First-principles data

Task: estimate the DFT-PBE result for R8 germanium (11-20) (7.4 Å film with H-terminated surfaces).
Answer: electron affinity 3.41 eV